DFT results

compound, space group, case, theory, result
BaCeTiN₃, P2₁/c, -, HSE, computed direct band gap 1.99 eV; computed band gap including spin-orbit coupling 1.91 eV
BiCuS₂, Pnma, -, GGA-PBEsol, bulk modulus 62 GPa
TiMoGa2Ge2, F222, "(311) surface, sites: 2", "RPA, on RPBE's structures", RPA adsorption energy of CO -1.72 eV
MgTaZn₆ (111) surface, Fm3̄m, -, the study of adsorption in HSE06+D4 (starting from r2SCAN's structures), Cl adsorption energy (HSE06+D4) -2.26 eV; OH adsorption energy (HSE06+D4) -1.75 eV; ΔΔE_ads(Cl − OH) with the D4-corrected HSE06 hybrid functional -0.51 eV